HSE06 on r2SCAN+rVV10 geometries run on TiO2 (rutile), epitaxial (110) film, 0% in-plane biaxial strain, P42/mnm symmetry (remark: not checked against measurements) finished: calculated energy gap = 3.4 eV